Dion–Jacobson RbNdTa2O7 (space group P4/mmm, tetragonal), (100) facet, terminated by Ta2O5 over RbNdO2, from the bulk band edges / r²SCAN (remark: 4f levels left out) / ionization potential 6.06 eV
type-I clathrate Si (space group Pm-3n), (100) surface, ending in 6 Si over 2 Si, from the bulk band edges / HSE06 / ionization potential 5.84 eV [observed: Si (diamond, Fd-3m): ionisation energy = 5.3 eV (single crystal, (100) face, clean 2x1 reconstructed surface)]
tetragonal CuGaGeTe4 (space group I-4, tetragonal), (001) facet, terminated by Ga over 2 Te, from the bulk band edges / HSE06 / ionization potential 5.07 eV
SnNb2O6 (space group C2/c), (001) surface, ending in O over O and O, from the bulk band edges / HSE06 / ionization potential 6.84 eV
spinel nickel orthogermanate, (100) facet, terminated by half a plane of Ni2O4 over Ge, from the bulk band edges / r2SCAN+U / ionization potential 7.51 eV
monoclinic Na3In(PO4)2 (space group C2/m, monoclinic), (001) facet, terminated by half a plane of Na over O, from the bulk band edges / r²SCAN / ionization potential 5.77 eV
rhombohedral ZnCr2SnO6 (space group R3, rhombohedral), (01-15) facet, terminated by O over Zn, from the bulk band edges / r2SCAN+U / ionization potential 6.11 eV
double perovskite tricalcium tungstate, (001) facet, terminated by O over Ca, from the bulk band edges / r²SCAN / ionization potential 5.33 eV
rhombohedral AgSn2TeS3 (space group R-3m, rhombohedral), (0001) facet, terminated by half a plane of Sn over Te, from the bulk band edges / r2SCAN+rVV10 / ionization potential 4.87 eV
trigonal La6FeGe2S14 (space group P3, trigonal), (10-10) facet, terminated by half a plane of Fe over S, from the bulk band edges / HSE06 / ionization potential 5.44 eV
monoclinic BiInS3 (space group P2_1/m, monoclinic), (101) facet, terminated by S over S and In, from the bulk band edges / HSE06 / ionization potential 6.54 eV
triclinic C8H16Mn3N6O16 (space group P-1, triclinic), (110) facet, terminated by half a plane of H over half a plane of H and OH, from the bulk band edges / r2SCAN+U+rVV10 / ionization potential 5.05 eV
monoclinic Sr(XeF2)3(PF6)2 (space group C2/m, monoclinic), (100) facet, terminated by 2 F (out of 3 F) over 2 Xe and F, from the bulk band edges / HSE06 / ionization potential 9.91 eV
monoclinic BeAlSiO4(OH) (space group P2_1/c, monoclinic), (001) facet, terminated by H over O, from the bulk band edges / r²SCAN / ionization potential 8.03 eV
chalcopyrite CuBS2, (103) facet, terminated by S over B, from the bulk band edges / HSE06 / ionization potential 6.75 eV
monoclinic CsSi(P2O7)F (space group P2_1, monoclinic), (10-1) facet, terminated by F over Si, O and CsO2, from the bulk band edges / r²SCAN / ionization potential 7.51 eV
tetragonal Sr2MnTeO6 (space group I4/m, tetragonal), (101) facet, terminated by half a plane of Mn over O, from the bulk band edges / r2SCAN+U / ionization potential 3.43 eV
orthorhombic SrCa(CO3)2 (space group Pmc2_1, orthorhombic), (100) facet, terminated by O over CaCO, from the bulk band edges / r²SCAN / ionization potential 6.93 eV
LiMnPO4 (space group Cmcm), (011) surface, ending in Li over 4 O, P and 2 Mn, from the bulk band edges / HSE06 / ionization potential 5.93 eV
orthorhombic BaAg2SiS4 (space group I222, orthorhombic), (010) facet, terminated by 2 S over BaAg2Si, from the bulk band edges / r²SCAN / ionization potential 4.99 eV
hexagonal Cu3Ta7O19 (space group P6_3/m, hexagonal), (0001) facet, terminated by half a plane of O over O, from the bulk band edges / r²SCAN / ionization potential 7.76 eV
Mg3CdS4 (space group P-43m), (110) surface, ending in Mg2S2 over MgCdS2, from the bulk band edges / HSE06 / ionization potential 7.03 eV
BaV3O8 (space group P21/m), (001) surface, ending in O over Ba, from the bulk band edges / r2SCAN+U / ionization potential 4.78 eV
Ga8BiAs7 (space group F-43m), (110) surface, ending in Ga over Ga2As4, from the bulk band edges / r²SCAN / ionization potential 4.80 eV